Computed values

| Formula | Space group | System | Theory | Remark | Calculated band gap [eV] |
|---|---|---|---|---|---|
| potassium fluoride | - | (110)-cut slab, roughly 11 Å in thickness, outermost K sites occupied by Ag | GGA-PBE | - | 2.01 |
| Ga2Sc2Mg(100) slab | P4/mbm, No. 127 | 10.8 Å thick film | GGA-PBEsol | - | 0.00 |
| V3Nb3As2 | R32, No. 155 | - | HSE | - | 0.00 |
| As2Sb2SeTe5 | Pm, No. 6 | ultrathin sheet, 1L | HSE | - | 0.99 |
| SnPb3O4 | Pm, No. 6 | - | HSE | - | 2.44 |
| ZnSiN2 | R3m | (11-20) surface, 4.6 Å film | HSE06@PBE | - | 2.36 |
| Ti2NiCoO6 | R3, No. 146 | - | HSE | not the ground state | 3.35 |
| Al2InSb3(11-20) slab | P3m1, No. 156 | 8.9 Å thick film | HSE06@PBE | - | 1.36 |